- Nb3Al2 (P4/mbm), (201) surface: r2SCAN work function φ 4.47 eV
- Hf3 Ni7 (No. 2), (011) facet, nonmagnetic calculation: r2SCAN work function φ 3.23 eV
- Sc4ZnS2 (Cmcm), (023) surface: r2SCAN work function φ 3.39 eV
- Ba1 Ni2 Zn9 (No. 141), (210) facet, nonmagnetic calculation: r2SCAN work function φ 3.53 eV